Calculations on MoCl5 adsorbed on a full inhibitor layer of 3-hexyne (bound by hexyne → C6H9* + ½ H2; 2.7 per nm²) on bare Cu(111) (1.48 nm² cell) with r2SCAN+rVV10 yield a nearest-neighbour distance from the molecule's Cl to surface Cu of 2.57 Å, a precursor Mo height above the top non-hydrogen atom of the undisturbed layer of 1.0 Å and a net Bader charge on the adsorbed molecule of -0.81 e.
Calculations on MoCl5 adsorbed on a full inhibitor layer of acetic acid (bound by AcOH + OH* → C2H3O2* + H2O; 5.6 per nm²), less one molecule per cell, on model native oxide of Cu: Cu2O(100), bridging OH coverage 5.6 per nm² (1.43 nm² supercell) with r2SCAN+rVV10 yield a nearest-neighbour distance from the molecule's Cl to surface Cu of 2.38 Å, a nearest-neighbour distance from the molecule's Mo to inhibitor O of 2.12 Å, a precursor Mo height above the top non-hydrogen atom of the undisturbed layer of -0.4 Å and a net Bader charge on the adsorbed molecule of -0.95 e.